Calculated properties

HISS predicts that Au3AgBi2In2 [Pmmm, no. 47] (remark: doubtful: the cell and its end members may not have kept one structure) has an energy of mixing from Au3Ag3In2 and Au3Bi3In2 in the Pmmm structure of 43.24 meV/atom.